DFT results

- monoclinic SrNb2O6(010)/orthorhombic NdRhO3(100) heterojunction: r2SCAN+rVV10 with HSE06 band edges (remark: 4f levels left out) valence band offset of SrNb2O6 with respect to NdRhO3 -2.15 eV, conduction band offset of SrNb2O6 with respect to NdRhO3 0.0991 eV
- hexagonal InGaO3(0001)/palmierite-type Ba3P2O8(0001) heterojunction: r2SCAN+rVV10 with HSE06 band edges valence band offset of InGaO3 with respect to Ba3P2O8 -3.15 eV, conduction band offset of InGaO3 with respect to Ba3P2O8 -6.91 eV
- cubic K2SiF6(111)/hexagonal perovskite Ba5Nb4O15(0001) heterojunction: r2SCAN+rVV10 with HSE06 band edges valence band offset of K2SiF6 with respect to Ba5Nb4O15 -2.93 eV, conduction band offset of K2SiF6 with respect to Ba5Nb4O15 3.17 eV
- tetragonal Nd2O2Te(103)/tetragonal Dy2O2Te(103) heterojunction: r2SCAN+rVV10 with HSE06 band edges (remark: 4f levels left out) valence band offset of Nd2O2Te with respect to Dy2O2Te -0.205 eV, conduction band offset of Nd2O2Te with respect to Dy2O2Te 0.300 eV
- orthorhombic CaTiO3(010)/monoclinic HfS3(001) heterojunction: r2SCAN+rVV10 with HSE06 band edges valence band offset of CaTiO3 with respect to HfS3 -0.605 eV, conduction band offset of CaTiO3 with respect to HfS3 1.38 eV
- scheelite CaWO4(101)/hexagonal ZnO(10-10) heterojunction: r2SCAN+rVV10 with HSE06 band edges valence band offset of CaWO4 with respect to ZnO -1.23 eV, conduction band offset of CaWO4 with respect to ZnO 1.83 eV
- scheelite-type ZrGeO4(001)/half-Heusler YPtSb(100) heterojunction: r2SCAN+rVV10 with HSE06 band edges valence band offset of ZrGeO4 with respect to YPtSb -4.57 eV, conduction band offset of ZrGeO4 with respect to YPtSb 0.611 eV
- monoclinic HfSe3(001)/cubic GaN(110) heterojunction: r2SCAN+rVV10 with HSE06 band edges valence band offset of HfSe3 with respect to GaN 0.198 eV, conduction band offset of HfSe3 with respect to GaN -1.98 eV
- hexagonal CaIn2P2(10-10)/cubic GeTe(100) heterojunction: r2SCAN+rVV10 with HSE06 band edges valence band offset of CaIn2P2 with respect to GeTe 0.554 eV, conduction band offset of CaIn2P2 with respect to GeTe 1.41 eV
- TiSi2-type RuAl2(001)/trigonal CaO2H2(0001) heterojunction: r2SCAN+rVV10 with HSE06 band edges valence band offset of RuAl2 with respect to CaO2H2 2.45 eV, conduction band offset of RuAl2 with respect to CaO2H2 -3.10 eV
- orthorhombic RuAs2(010)/rhombohedral Al2O3(11-23) heterojunction, coincidence cell 2: r2SCAN+rVV10 with HSE06 band edges valence band offset of RuAs2 with respect to Al2O3 2.29 eV, conduction band offset of RuAs2 with respect to Al2O3 -4.91 eV
- Pm-3m KTaO3(110) on I-42d CuGaSe2(110): r2SCAN+rVV10 with HSE06 band edges valence band offset of KTaO3 with respect to CuGaSe2 -3.17 eV, conduction band offset of KTaO3 with respect to CuGaSe2 -1.10 eV
- cubic MgSe2(100)/cubic Ag2O(100) heterojunction: r2SCAN+rVV10 with HSE06 band edges valence band offset of MgSe2 with respect to Ag2O 0.384 eV, conduction band offset of MgSe2 with respect to Ag2O 2.02 eV
- R-3m BaTiF6(11-20) on P63/mmc MoTe2(0001): r2SCAN+rVV10 with HSE06 band edges valence band offset of BaTiF6 with respect to MoTe2 -5.49 eV, conduction band offset of BaTiF6 with respect to MoTe2 -0.0601 eV
- M-LiTa3O8(010)/rhombohedral Al2O3(01-12) heterojunction: r2SCAN+rVV10 with HSE06 band edges valence band offset of LiTa3O8 with respect to Al2O3 -0.832 eV, conduction band offset of LiTa3O8 with respect to Al2O3 -4.12 eV
- I4/mmm Ca2ZnN2(001) on P-4m2 AlInAs2(100) [zincblende (110)]: r2SCAN+rVV10 with HSE06 band edges valence band offset of Ca2ZnN2 with respect to AlInAs2 0.918 eV, conduction band offset of Ca2ZnN2 with respect to AlInAs2 1.12 eV